Simulation summary

GGA-PBEsol gives IrCoNiAl3 (space group #38) a V/N of 12.2 Å3/atom. r2SCAN+SOC predicts that the (11-20) SrGa5 surface (space group #191) (6.8 Å thick) has a density of states N(E) averaged over approximately E_F ± 0.2 eV of 0.300 states/eV per atom. GGA-PBEsol predicts that Zn replacing Ag (ZnAg) (site 1 of 2) in Ag3Sn (space group #139) (1/24 substitution) has an energy of substitution of 0.29 eV. r2SCAN+D3(BJ) predicts that ordered Hf0.75Ti0.25Se1.5Te0.5 (space group #10) has a cell parameter a of 6.503 Å, a b of 3.742 Å and a cell parameter along the c axis of 12.71 Å. HSE gives the (100) surface of ZrAl2Si (space group I4/mmm) (9.6 Å film) (remark: doubtful: it includes the strain energy of another functional's geometry) a γ_surf of 1.64 J/m^2. r²SCAN gives a neutral W-on-Au antisite in WPt6Au (space group P4/mmm) (32-atom cell) a density of states N(E) averaged over approximately E_F ± 0.4 eV of 0.668 states/eV per atom. HSEsol gives Bi replacing Sn (BiSn) in Mg7Sn (space group #139) (1/9 substitution) a density of states N(E) averaged over approximately E_F ± 0.4 eV of 0.339 states/eV per atom. r²SCAN gives N replacing C (NC) (next to 3 Cr and 3 Hf) in Hf3CrAl2C2 (space group #156) (1/8 substitution) a density of states N(E) averaged over approximately E_F ± 0.4 eV of 0.321 states/eV per atom, a spin polarisation in the vicinity of the Fermi level of 7.90 %, a total spin moment m_s of the cell of 7.947 μB and a max. atomic spin moment m_s of 2.150 μB. r²SCAN predicts that GaBPSb (space group #8) has a cell parameter a of 19.50 Å, a b of 3.765 Å and a cell parameter along the c axis of 6.607 Å. HISS predicts that Na2GeS3 (space group P21/c) has a theoretical largest eigenvalue gap in the neighborhood of the Fermi level of 4.313 eV and a theoretical electronic gap between occupied and empty levels of 4.313 eV. HSEsol gives the (010) PbCdOCl2 surface (space group #14) (6.0 Å thick) a theoretical band gap of 4.62 eV. r²SCAN gives Ta4Ga2C (space group #55) a density of states N(E) averaged over approximately E_F ± 0.4 eV of 0.442 states/eV per atom.